Computed values

Task: estimate the HSE06 result for the hexagonal perovskite WCr2Ba3O9 (11-20) surface (top layer 2 O, then O, from the bulk band edges).
Answer: ionization potential 6.17 eV

Q: What does r²SCAN give for the (101) surface of RbReO4 (space group I41/a) (ending in O over O, Re and O, from the bulk band edges)?
A: The ionization potential is 9.04 eV.

Task: estimate the HSE06 result for the (11-20) surface of YBi2ScO6 (space group R3) (ending in O over O, O and YBi2Sc, from the bulk band edges).
Answer: ionization potential 6.78 eV

Q: What does r2SCAN+rVV10 give for the (211) surface of cubic K2TeCl6 (space group Fm-3m) (ending in KCl (out of K2TeCl2) over half a plane of Cl and K2TeCl2, from the bulk band edges)?
A: The ionization potential is 6.29 eV.

Q: What does HSE06 give for the inverse perovskite Ba3SiO (1 0 0) surface (top layer 2 Ba, then Si, from the bulk band edges) (remark: The ionisation energy lies outside the usual range, so it may be wrong)?
A: The ionization potential is 1.65 eV.

Q: What does r²SCAN give for the tetragonal SmSF (0 0 1) surface (space group P4/nmm, no. 129) (top layer S, then Sm, from the bulk band edges) (remark: 4f levels left out)?
A: The ionization potential is 6.77 eV.

Q: What does r²SCAN give for the monoclinic Y15LaO24 (0 0 1) surface (space group C2, no. 5) (top layer YO3, then 2 Y, from the bulk band edges)?
A: The ionization potential is 5.23 eV.

Q: What does r2SCAN+U give for the tetragonal MnCsF4 (1 1 0) surface (space group P4/n, no. 85) (top layer F, then CsMnF2, from the bulk band edges)?
A: The ionization potential is 6.24 eV.

Q: What does HSE06 give for the (10-10) surface of BaSr2O3 (space group P-3m1) (ending in O (out of SrO) over Sr (out of SrO) and BaO, from the bulk band edges)?
A: The ionization potential is 5.48 eV.

Task: estimate the r²SCAN result for the monoclinic TiAl2Ca3O8 (0 0 1) surface (space group P21, no. 4) (top layer 2 O, then Ti, from the bulk band edges).
Answer: ionization potential 6.63 eV

Task: estimate the r²SCAN result for the spinel Rh2CdO4 (1 1 0) surface (top layer a half-occupied layer of Rh, then O, from the bulk band edges).
Answer: ionization potential 5.29 eV

Task: estimate the r2SCAN+U result for the monoclinic VCrCa2O7 (0 1 0) surface (space group Cm, no. 8) (top layer Ca, then 2 O, from the bulk band edges).
Answer: ionization potential 4.10 eV

Task: estimate the HSE06 result for a (0 1 0) slab of orthorhombic BaCuO2 (barium cuprate) (space group Cmcm, no. 63) (top layer O, then Ba, from the bulk band edges).
Answer: ionization potential 3.73 eV

Q: What does HSE06 give for the tetragonal Sn2Ba3 (0 0 1) surface (space group P43212, no. 96) (top layer Ba, then Sn, from the bulk band edges)?
A: The ionization potential is 2.24 eV.

Task: estimate the r²SCAN result for the (0001) surface of LaTiSbO6 (space group P-31c) (ending in half a plane of La over 3 O, from the bulk band edges).
Answer: ionization potential 5.08 eV

Task: estimate the HSE06 result for the (010) surface of K2AgF4 (space group P21/c) (ending in F over K, from the bulk band edges).
Answer: ionization potential 6.57 eV